Calculations on the reaction N-H* + N-Ga(NH2)2* → (N)2Ga(NH2)* + NH3 (condensation; following N-H* + GaMe3 → N-GaMe2* + CH4 and then N-GaMe2* + NH3 → N-GaMe(NH2)* + CH4 and then N-GaMe(NH2)* + NH3 → N-Ga(NH2)2* + CH4; the grafted Ga is bonded to one N and one NH2 of the surface) on β-Si3N4(0001) with 6.0 NH2 and 6.0 NH per nm² (1.50 nm² cell) with HSE06-D3(BJ)//r²SCAN+rVV10 with a ωB97M-V cluster correction (remark: not checked against measurements; a higher saddle may lie on the way; the path ends above the lowest product, and the step's own rise may be far lower; the saddle covers only part of the step) yield an effective barrier with desorption included (largest climb from any state to a later one along the reaction path) of 0.98 eV.
Calculations on Ge on Si's site near the interface of SiO2 on Si0.75Ge0.25(001) strained to Si (2.2 Å from interface 1 in a-SiO2, coordinated by 4 O) with HSE06 (remark: one site in one model) yield a M_tot (spin) for charge state 0 of 0.00 μB, a nearest-neighbor distance of the Ge atom, to O, charge state 0 of 1.742 Å and a partial charge of the germanium atom from intrinsic atomic orbitals, charge state 0 of 1.24 e.
With harmonic transition-state theory on r²SCAN+rVV10//rev-vdW-DF2, we obtain for the surface reaction HCN(a) → CN(a) + H(a) on Ir(111) at a pre-existing CN coverage of 6.8 nm⁻² (periodic surface cell of 1.03 square nanometres) (remark: the same calculation in rev-vdW-DF2 missed its lab check on clean surfaces' barriers; the layer rearranges into a higher form than its reference, and a lower one may exist; the barrier may be too high, as the path starts above the reactants' lowest state; the search may have missed a lower arrangement of the layer) a log10 of the backward rate constant in site⁻¹ s⁻¹ at 300 °C and unit coverages of 7.4.
Calculations on a Zn atom (neighbours O at 1.89, 1.93 and 1.96 Å; nearest metal Ga at 3.12 Å) in amorphous mixed oxide of indium, gallium and zinc in the atomic proportions 3:1:1 (defect-free, melt-quenched sample 8) with LAK ΔSCF on r²SCAN geometries (remark: not checked against measurements; a learned potential made the glass) yield a zinc 2p core-level binding energy minus its mean value in the film without defects of 0.80 eV.